{"formula": "the reaction CNH* → CN* + H* on Mo(321)", "xc": "r2SCAN+rVV10//rev-vdW-DF2", "remark": "the same calculation in rev-vdW-DF2 missed its lab check", "activation barrier from the adsorbed reactant [eV]": 1.01}
{"formula": "transfer of one acetylacetonate ligand from adsorbed Ru(acac)3 to the Ru(0001) surface to leave adsorbed Ru(acac)2", "case": "acac: acetylacetonate", "xc": "rev-vdW-DF2", "remark": "this method missed its lab check; an adsorbed state has a lower form, perhaps behind a barrier; DFT didn't follow the whole path", "activation barrier from the adsorbed reactant [eV]": 0.27}